crystal & system & functional & remark & result \\
\hline
amorphous SiO2 with 4.1 × 10¹⁴ OH groups/cm² & reaction O-H* + SiH2(NHtBu)2 → O-SiH(NHtBu)2* + H2 (first ligand exchange), 1.45 nm² surface cell & r²SCAN+rVV10 & one patch of a glass that a learned potential made & final-state Si–O bond length (new bond) 1.64 angstrom \\
(110)-oriented silicon in which every top surface atom carries one H atom & etch step (*Si)(*SiH)2Si(OH) + H2O2(g) → (*SiH)2Si(OH)2 + *Si(OH) (H2O2 breaking the Si-Si back bond), 1.25 nm² supercell & r²SCAN+rVV10 & - & length of the new Si-O bond in the product (shorter of two) 1.67 Å; length of the new Si-O bond in the product (longer of two) 1.67 Å \\